Calculated properties

Within DFT (r2SCAN), an In atom (bonded to 5 O; 3.15 Å from the defect) at interstitial H (charge +1; as a hydroxyl; nearest metals Ga at 2.5 Å, In at 2.7 Å, In at 2.8 Å, Ga at 3.1 Å and In at 3.1 Å) in a-InGaZnO₄ (remark: such values missed their lab check, which had only other elements; a learned potential made the glass; the sign means little, as η is near 1) is found to have a C_Q(¹¹⁵In) of 242 MHz and a quadrupolar asymmetry of 0.98.